DFT results

r²SCAN+SOC predicts that the (1 0 0) surface of Zr-Nb-Ga compound ZrNbGa [I4/mmm, #139] (5.7 Å slab) (remark: doubtful: it includes the strain energy of another functional's geometry) has a surface energy of 2.30 J/m². SevenNet-l3i5 (machine-learned potential) predicts that the (10-11) surface of D019 Ti3Sn [P63/mmc] (6.9 Å film) has a surface energy of 1.40 J/m². HSEsol gives the (100) surface of CsRbSb2S4 [C2] (7.9 Å film) (remark: doubtful: it includes the strain energy of another functional's geometry) a surface energy of 0.13 J/m². r²SCAN+SOC predicts that the (0 1 0) surface of Ta-W-Mo compound TaW$_{2}$Mo [Imm2, #44] (6.7 Å slab) has a surface energy of 3.37 J/m².